Compound & Symmetry & Functional & Remark & Mixing energy relative to V3Ni2 and V3Pt2 in the I4/mmm structure [meV atom⁻¹] \\
\hline
V3NiPt & Cmcm & r²SCAN & doubtful: the cell and its end members may not have kept one structure & -27.66 \\